Calculated properties

Zn3In2O6 (No. 1); r2SCAN; elastic constant C11: 230 GPa; elastic constant C12: 144 GPa; elastic constant C13: 107 GPa; elastic constant C22: 234 GPa; elastic constant C23: 107 GPa; elastic constant C33: 176 GPa
TaAlGe (No. 15); r2SCAN; average interband ε₂ between 800 and 2500 nm: 22